Simulation summary

Within r²SCAN, Sr2Mg2Zn2Si3Ge in C2 is found to have an average distance from the Zn site to its 8 nearest neighbors of 2.879 angstrom.